First-principles data

KYGeO4 (Pnma); r²SCAN+rVV10; volume 15 Å³ per atom
(11-20) Zr<sub>3</sub>W<sub>2</sub>Si<sub>3</sub>C surface (No. 193); r2SCAN meta-GGA; surface energy 2.1 J/m²
LaRh<sub>2</sub>B<sub>2</sub> (No. 139); GGA-PBEsol; bulk modulus 135 GPa
Sc<sub>2</sub>Zr<sub>3</sub>Pb<sub>2</sub>B<sub>8</sub> (No. 187); GGA-PBEsol; calculated band gap 0.0 eV
V<sub>5</sub>B<sub>12</sub> (No. 12); r2SCAN meta-GGA; energy above competing phases 33 meV/atom; states at Fermi level 0.39 per eV per atom
CaSnTe2 (P4/nmm), (111) surface; r²SCAN+rVV10; surface energy 0.4 J/m²
ThPt<sub>63</sub> (No. 225); r2SCAN meta-GGA; density 20.95 g/cm³; energy above competing phases 30 meV/atom; cohesive energy 5.74 eV/atom; states at Fermi level 1.61 per eV per atom
CdIn<sub>2</sub>O<sub>2</sub>Br<sub>4</sub> (No. 14); HSE06 hybrid DFT; calculated band gap 3.6 eV
TiMnNi4Cu3Al5 (R3m), (11-20) surface; RPBE; adsorption energy of N by RPBE -0.94 eV
ScZr<sub>11</sub>N<sub>16</sub> (No. 6); r2SCAN meta-GGA; bulk modulus 204 GPa
KTlTa2Te2O12 (Imm2), (011) surface; r2SCAN meta-GGA; surface energy 1.1 J/m²
Au (gold) (No. 148); r²SCAN+rVV10; net magnetic moment 0.0 μB per atom